Computed values

Compound; Symmetry; System; Theory; Remark; Result; experiment
MnSi₂; -; (001)-oriented slab, approx. thickness 15 Å, Sn instead of the outermost Si; HSE06; -; "DOS near E_F (about ±0.2 eV) 0.277 states/eV per atom; spin polarisation in the vicinity of the Fermi level -62.01 %; maximum atom-resolved spin moment 2.789 μB"; -
α-Ta5Si3; I4/mcm; Pb substituting for Si (9-fold site), 16.7% Pb; HSEsol; -; DOS near E_F (about ±0.4 eV) 0.311 states/eV per atom; -
AgCrP₂S₆; P2/c; 2D slab, 1L; r²SCAN+rVV10; not the ground state; m_e* 1.26 m₀; -
Au₉AgIn₂; P4/mmm; neutral silver on the gold site (site 3 of 4), 24-atom supercell, referenced to the pure elements; r2SCAN; -; defect formation energy -0.04 eV; -
La₈Si₅As; I4̄; -; HSE06; -; DOS near E_F (about ±0.4 eV) 0.541 states/eV per atom; -
RhCo₆Pt; P4/mmm; neutral rhodium vacancy, 32-atom supercell, referenced to the pure elements; r2SCAN; -; defect formation energy 2.13 eV; -
MgZnTe2; Pna21; (010) surface, 17.7 Å film; PBEsol+D3(BJ); -; electron affinity (EA) 3.16 eV; -
chalcopyrite CuGaSe₂; I4̄2d; thallium substitutional on gallium, 25% Tl substitution; N12-SX; -; "calculated widest band gap in the vicinity of the Fermi level 0.779 eV; calculated HOMO-LUMO gap 0.779 eV"; undoped CuGaSe2 (chalcopyrite, I-42d): band gap 1.7 eV (298 K)